formula, system, functional, remark, result
GaN, "Al–Li complex (Al_Ga–Li_Ga), charge state -1, total spin 1/2, approximate point group C1", HSE06 hybrid DFT, -, net spin on all the Al atoms 0.00 electrons; net spin on all the Ga atoms -0.02 electrons; net spin on all the Li atoms 0.02 electrons; net spin on all the N atoms 1.00 electrons
one Ga atom on free-standing monolayer 1T-PtSe2 with one Pt vacancy, -, RPBE on r²SCAN+rVV10 geometries, "not checked against measurements; a trap on the path costs more to leave; from below, a trap on the path costs more to leave; leaving the opening costs more", barrier to pass through the sheet from where it lands (from above) 0.01 eV; barrier to pass through the sheet from where it lands (from below) 0.93 eV
hydroxylated (101) face of α-cristobalite SiO2 with 4.9 OH nm⁻² present as single silanols, "band of the bend of OH bonded to Si (mixed with the Si-O stretch of OH bonded to Si; motion of the slab's own bonds; the lower in wavenumber of 2 such; one mode per cell) at the reacting site before the step Hf-O-H* + ZnEt2 → Hf-O-ZnEt* + C2H6 (earlier: HfCl4 binds at O-H and loses Cl as HCl, then H2O replaces the grafted group's Cl with OH, releasing HCl (three times)), 1.6 nm² surface cell", rev-vdW-DF2, not checked against measurements, "infrared intensity (per cell, field normal to the surface) 67 km/mol"
"Si(110), with one H on each top Si atom, then modified (added H: 3.2 per nm²)", "recoil ejection of SiH3 from the surface, kick along the outward normal to the group SiH3 as a whole, which has 1 Si-Si bond to the surface and whose Si lies 0.91 Å below the highest atom, 1.25 nm² cell at 0 K", r2SCAN meta-GGA, Bader's method divides the host's own bonds unreliably, Bader charge of the kicked Si (before the kick) 1.93 e; mean Bader charge of the Si bonded to it (before the kick) 0.00 e